First-principles data

| formula | case | theory | remark | result |
|---|---|---|---|---|
| amorphous InGaZnO4 | O atom (bonded to 2 In and 2 Zn; 2.82 Å from the defect) at an O vacancy (charge 0; the missing O was bonded to 1 In, 1 Ga and 2 Zn; nearest metals In at 1.7 Å, Zn at 1.9 Å, Zn at 2.1 Å, Ga at 2.6 Å and In at 3.3 Å) | r2SCAN | not checked against measurements; a learned potential made the glass; with the core hole its sign may differ | O 1s XPS binding energy shift (initial-state approximation) referenced to the mean of all O sites in the defect-free film 0.25 eV; defect-induced initial-state shift in the O 1s binding energy of the same atom 0.22 eV |
| a-InGaZnO (In:Ga:Zn = 1:1:2) | O atom (bonded to 3 In; 2.88 Å from the defect) at interstitial H (charge -1; as H on metal; nearest metals Zn at 1.7 Å, In at 1.9 Å, Zn at 3.2 Å, Ga at 3.3 Å and Ga at 3.3 Å) | r2SCAN | not checked against measurements; a learned potential made the glass; usually not the lowest form at this charge; without the cell's charged background, about 0.2 eV higher per unit of positive charge; with the core hole its sign may differ | O 1s XPS binding energy shift (initial-state approximation) referenced to the mean of all O sites in the defect-free film -0.40 eV; defect-induced initial-state shift in the O 1s binding energy of the same atom -0.30 eV |
| amorphous Ga-Zn-O with Ga:Zn = 1:1 | O atom (neighbours Ga at 1.85 Å (which has 4 O), Ga at 1.94 Å (5 O), Ga at 2.01 Å (5 O)), defect-free, quenched sample 2 | r2SCAN | not checked against measurements; a learned potential made the glass | O 1s XPS binding energy shift (initial-state approximation) referenced to the mean of all O sites in the defect-free film -0.06 eV |
| a-InGaZnO (In:Ga:Zn = 2:1:3) | O atom (bonded to 1 In, 1 Ga and 1 Zn; 3.79 Å from the defect) at interstitial H (charge +1; as a hydroxyl; nearest metals Zn at 2.4 Å, Zn at 2.4 Å, In at 2.7 Å, In at 2.8 Å and In at 2.8 Å) | r2SCAN | not checked against measurements; a learned potential made the glass; without the cell's charged background, about 0.2 eV higher per unit of positive charge; with the core hole its sign may differ | O 1s XPS binding energy shift (initial-state approximation) referenced to the mean of all O sites in the defect-free film -0.65 eV; defect-induced initial-state shift in the O 1s binding energy of the same atom 0.03 eV |
| a-InGaZnO (In:Ga:Zn = 2:1:1) | O atom (bonded to 2 In, 1 Ga and 1 Zn; to 1 In, 1 Ga and 1 Zn without the defect; 2.77 Å from the defect) at an O vacancy (charge +2; the missing O was bonded to 1 In and 2 Ga; nearest metals Ga at 2.3 Å, In at 2.5 Å, Ga at 2.6 Å, In at 3.1 Å and In at 3.6 Å) | r2SCAN | not checked against measurements; a learned potential made the glass; without the cell's charged background, about 0.2 eV higher per unit of positive charge; with the core hole its sign may differ | O 1s XPS binding energy shift (initial-state approximation) referenced to the mean of all O sites in the defect-free film -0.13 eV; defect-induced initial-state shift in the O 1s binding energy of the same atom -0.11 eV |
| a-InGaZnO (In:Ga:Zn = 4:2:3) | O atom (bonded to 1 In and 3 Zn; 2.46 Å from the defect) at an O vacancy holding two H (charge +2; as one H on metal and a hydroxyl; the missing O was bonded to 3 In; nearest metals In at 2.1 Å, In at 2.5 Å, Zn at 2.8 Å, In at 2.9 Å and Zn at 3.4 Å) | r2SCAN | not checked against measurements; a learned potential made the glass; without the cell's charged background, about 0.2 eV higher per unit of positive charge; with the core hole its sign may differ | O 1s XPS binding energy shift (initial-state approximation) referenced to the mean of all O sites in the defect-free film 0.43 eV; defect-induced initial-state shift in the O 1s binding energy of the same atom -0.10 eV |
| a-InGaZnO (In:Ga:Zn = 3:1:2) | O atom (bonded to 2 In and 2 Zn; 3.90 Å from the defect) at an O vacancy (charge 0; the missing O was bonded to 1 In and 3 Zn; nearest metals In at 1.7 Å, Zn at 2.0 Å, Zn at 2.3 Å, Zn at 2.5 Å and Zn at 3.4 Å) | r2SCAN | not checked against measurements; a learned potential made the glass; it may ionize in a larger cell; with the core hole its sign may differ | O 1s XPS binding energy shift (initial-state approximation) referenced to the mean of all O sites in the defect-free film 0.14 eV; defect-induced initial-state shift in the O 1s binding energy of the same atom 0.01 eV |
| amorphous In-Zn oxide (In:Zn = 1:1) | O atom (bonded to 3 In; 3.79 Å from the defect) at an O vacancy holding two H (charge +2; as one H on metal and a hydroxyl; the missing O was bonded to 2 In and 1 Zn; nearest metals Zn at 1.9 Å, In at 2.0 Å, In at 2.3 Å, In at 3.2 Å and In at 3.4 Å) | r2SCAN | not checked against measurements; a learned potential made the glass; without the cell's charged background, about 0.2 eV higher per unit of positive charge; with the core hole its sign may differ | O 1s XPS binding energy shift (initial-state approximation) referenced to the mean of all O sites in the defect-free film -0.15 eV; defect-induced initial-state shift in the O 1s binding energy of the same atom 0.04 eV |
| a-InGaZnO (In:Ga:Zn = 1:1:4) | O atom (bonded to 3 In and 1 Zn; 3.26 Å from the defect) at interstitial H (charge -1; as a hydroxyl; nearest metals In at 2.5 Å, Zn at 2.7 Å, Zn at 2.7 Å, Zn at 2.7 Å and Zn at 2.7 Å) | r2SCAN | not checked against measurements; a learned potential made the glass; metals trap two of the electrons, and in HSE06 such forms are almost never as stable as charge +1; includes a lasting rearrangement of the glass; without the cell's charged background, about 0.2 eV higher per unit of positive charge; with the core hole its sign may differ | O 1s XPS binding energy shift (initial-state approximation) referenced to the mean of all O sites in the defect-free film -0.42 eV; defect-induced initial-state shift in the O 1s binding energy of the same atom -0.12 eV |
| a-InGaZnO (In:Ga:Zn = 1:3:6) | O atom (bonded to 1 Ga and 3 Zn; 2.74 Å from the defect) at an O vacancy holding one H (charge -1; as H on metal; the missing O was bonded to 1 Ga and 2 Zn; nearest metals Ga at 1.5 Å, Zn at 1.7 Å, Zn at 1.8 Å, Zn at 2.7 Å and Ga at 3.3 Å) | r2SCAN | not checked against measurements; a learned potential made the glass; metals trap two of the electrons, and in HSE06 such forms are almost never as stable as charge +1; without the cell's charged background, about 0.2 eV higher per unit of positive charge; with the core hole its sign may differ | O 1s XPS binding energy shift (initial-state approximation) referenced to the mean of all O sites in the defect-free film 0.09 eV; defect-induced initial-state shift in the O 1s binding energy of the same atom -0.08 eV |